Calculated properties

PBE0@PBE predicts that HgAsNI2 (No. 38) (at the lattice parameters of HgPNI2) has a calculated minimum vertical band gap of 2.818 eV.
MACE-MPA-0 (machine-learned potential) predicts that DyPtBi (No. 216) ((001) biaxial strain, ε∥ = +3.6%, ε⊥ = 0) has a ΔE vs. the undeformed cell of 38.81 meV per atom and an average in-plane normal stress (+ tensile, − compressive) of 6.088 GPa.
SevenNet-l3i5 (machine-learned potential) gives BaSnRu2O6 (No. 123) a polycrystalline shear modulus in the Voigt-Reuss-Hill approximation of 48.05 GPa, a Hill Young's modulus EH of 131.6 GPa, an elastic stiffness c11 of 230.4 GPa, an elastic stiffness c12 of 156.6 GPa, an elastic stiffness c13 of 137.0 GPa and an elastic stiffness c33 of 201.3 GPa.
PBE gives ordered Sn0.5Ge0.5O2 (No. 65) a calculated band-gap energy of 1.03 eV.